First-principles data

| Compound | Case | Method | Remark | Result |
|---|---|---|---|---|
| gaseous Ag(CNMe) | name: (methyl isocyanide)silver | ωB97X-D3(BJ) | - | zero-point energy 1.257 eV; lowest harmonic wavenumber 27 cm-1; highest harmonic wavenumber 3178 cm-1 |
| reaction (CH<sub>3</sub>)<sub>3</sub>CNH* + O* → (CH<sub>3</sub>)<sub>3</sub>CN* + OH* on the Mo(110) surface | - | r²SCAN+rVV10//rev-vdW-DF2 | the same calculation in rev-vdW-DF2 missed its lab check | activation barrier from the separately adsorbed reactants 0.95 eV |
| amorphous In-Ga-Zn-O (In:Ga:Zn = 3:1:2) | In atom (bonded to 4 O; 3.66 Å from the defect) at interstitial H (charge -1; as H on metal; nearest metals Zn at 1.7 Å, Ga at 1.8 Å, In at 2.6 Å, Ga at 3.2 Å and Zn at 3.2 Å) | LAK on r²SCAN geometries | such values missed their lab check, which had only other elements; a learned potential made the glass; usually not the lowest form at this charge | quadrupole coupling C_Q of ¹¹⁵In 115 MHz |
| amorphous In-Ga-Zn-O (In:Ga:Zn = 1:3:6) | O atom (neighbours Zn at 1.86 Å (which has 4 O), Zn at 1.90 Å (5 O), Zn at 1.92 Å (4 O)), non-defective cell, melt-quench realization 1, spectrum broadened by 1 eV, photon energies calibrated using the experimental ZnO peak | LAK with a full core hole on r²SCAN geometries | such values missed their lab check; a learned potential made the glass | onset of the O K-edge absorption (where the cross-section reaches 0.25 Mb) 531.65 eV; centroid of the O K-edge absorption (over 528 to 548 eV) 538.49 eV; peak energy of the O K-edge absorption (1st of 3 peaks) 534.6 eV; peak energy of the O K-edge absorption (2nd of 3 peaks) 536.4 eV; peak energy of the O K-edge absorption (3rd of 3 peaks) 543.3 eV |
| H-covered diamond(001)-2×1 | neutral N atom on C's site, surface supercell of 1.01 nm² | HSE06-D3(BJ)//r²SCAN+rVV10 | r2SCAN+rVV10 missed its lab check; a carrier lies partly on the slab's underside; its electronic state is in doubt | segregation energy from the ninth atomic layer to the top atomic layer (negative if favourable) -0.54 eV; segregation energy from the ninth atomic layer to the fourth atomic layer (under a dimer row) (negative if favourable) -0.04 eV |
| SiCl<sub>3</sub>(ads) on clean Cu(111) | molecular adsorbate, areal density 1.14 nm⁻² | vdW-DF2 | the same calculation in r2SCAN+rVV10 missed its lab check | adsorption energy (negative if bound) -1.79 eV |
| cleavage of the Si–Br bond in Si(SiH<sub>3</sub>)<sub>3</sub>–Br (a cluster model of halogen-etched silicon) by HF in aqueous solution | no further explicit waters, etchant at 1 mol/L, direct path with no adduct | ωB97M-V/SMD//B3LYP-D4 | this method missed its lab check | gas-phase electronic part of the Gibbs energy barrier at 25 °C 106.4 kJ/mol; continuum solvation part of the Gibbs energy barrier at 25 °C 10.0 kJ/mol; zero-point part of the Gibbs energy barrier at 25 °C 2.1 kJ/mol; thermal enthalpy part of the Gibbs energy barrier at 25 °C -1.7 kJ/mol; entropic (-TΔS) part of the Gibbs energy barrier at 25 °C 31.9 kJ/mol |
| gas-phase dissociative ionization e⁻ + Cu(acac)2 → Cu(acac) + acac⁺ (rearranged) + 2 e⁻ | acac: acetylacetonato | B2GP-PLYP-D3(BJ)//ωB97X-D3(BJ) | not checked against measurements | thermochemical threshold energy at 0 K 10.94 eV |
| β-Si<sub>3</sub>N<sub>4</sub> | substitutional P impurity at the Si site next to a substitutional B impurity at the Si site (PSi–BSi), charge -1, spin 1/2, about C1 symmetry, nucleus: P with 4 N at 1.67 to 1.79 Å, part of the defect and with the most spin | DD-PBE0 on HSE06 geometries | this charge is never the stable one | net spin on the atom (in its Voronoi cell) 0.360 electrons |
| V_O defect in the interface region of a-Al<sub>2</sub>O<sub>3</sub> on a-In<sub>3</sub>GaZn<sub>2</sub>O<sub>8</sub> | 6.7 Å into the amorphous In3GaZn2O8 from interface 2, total charge +1, reaction: H in the O vacancy → the vacancy + H on a nearby anion | HSE06 + transition-state theory with a kT/h prefactor | one path at one site in one model; not checked against measurements | log10 of the zero-point-corrected forward rate per second (at 125 °C) 7.7; log10 of the zero-point-corrected forward rate per second (at 400 °C) 10.1 |
| Pca2_1 HfO<sub>2</sub> (100) slab in vacuum (6 cation layers) | c as the polar axis, uptake of 1 NH<sub>3</sub> per surface in a 25 Å² cell | PBEsol on r²SCAN+rVV10 geometries | not checked against measurements | surface energy (mean of both faces, relative to the crystal and free NH3 at 0 K) 0.83 J/m2; energy relative to the bulk monoclinic (P21/c) phase and free NH3 at 0 K 277.1 meV per cation; energy of the crystal that it was cut from relative to the bulk monoclinic (P21/c) phase 60.0 meV per cation; energy change from the bare film (per NH3 taken up, negative if favorable) -1.272 eV |
| amorphous In-Ga-Zn oxide (In:Ga:Zn = 2:1:1) | In atom (neighbours O at 2.02, 2.11, 2.17, 2.17 and 2.39 Å; nearest metal In at 3.14 Å; 4.36 Å from the defect) at an O vacancy holding one H (charge 0; as H on metal; the missing O was bonded to 3 In and 1 Zn; nearest metals Ga at 1.7 Å, In at 1.8 Å, In at 2.3 Å, Zn at 2.9 Å and In at 3.6 Å) | LAK on r²SCAN geometries | not checked against measurements; a learned potential made the glass; the isotropic part lacks core polarization; this form is never the stable one in HSE06 | isotropic ¹¹⁵In hyperfine coupling 100 MHz; principal ¹¹⁵In hyperfine value (smallest in size) 98.0 MHz; principal ¹¹⁵In hyperfine value (middle in size) 98.0 MHz; principal ¹¹⁵In hyperfine value (largest in size) 104 MHz |